DFT results

Calculations on the Naᵢ-Au_Si complex in silicon-I (charge +1, spin 1/2, about Cs symmetry, nucleus: Si with 4 Si at 2.35 to 2.44 Å and 1 Na at 2.79 Å, 4.55 Å from the atom with the most spin, mean of 2 alike) with PBEsol on HSE06 geometries (remark: the ground state is unsure; the isotropic part lacks core polarization) yield an isotropic ²⁹Si hyperfine coupling a of -8.64 MHz and an axial ²⁹Si hyperfine coupling b (A∥ = a + 2b) of -2.47 MHz. With PBEsol on HSE06 geometries, we obtain for C on Si's site next to a vacancy of Si in 3C-SiC (F-43m) (3C polytype, charge -1, spin 3/2, about Cs symmetry, nucleus: Si with 4 C at 1.87 to 1.91 Å, 1.89 Å from the atom with the most spin, mean of 2 alike) (remark: the isotropic part lacks core polarization) an isotropic ²⁹Si hyperfine coupling a of 8.70 MHz and an axial ²⁹Si hyperfine coupling b (A∥ = a + 2b) of 0.13 MHz. Calculations on the Vac_Si-S_O complex in alpha-quartz silica (#154) (charge -1, spin 1/2, about C1 symmetry, nucleus: Si with 4 O at 1.58 to 1.65 Å, 3.23 Å from the atom with the most spin) with PBEsol on HSE06 geometries (remark: this charge is never the stable one; the isotropic part lacks core polarization) yield an isotropic ²⁹Si hyperfine coupling a of -3.71 MHz and an axial ²⁹Si hyperfine coupling b (A∥ = a + 2b) of -2.86 MHz. With DFT-HSE06, we obtain for the Si_N-O_N complex in β-silicon nitride (#176) (charge -1, spin 1/2, on the N site with 3 Si at a mean 1.74 Å and the N site with 3 Si at a mean 1.74 Å, about C1 symmetry, nucleus: Si with 3 N at 1.75 to 1.76 Å and 1 Si at 2.19 Å, 2.86 Å from the atom with the most spin) (remark: the isotropic part lacks core polarization) an isotropic ²⁹Si hyperfine coupling a of -34.7 MHz and an axial ²⁹Si hyperfine coupling b (A∥ = a + 2b) of -2.80 MHz.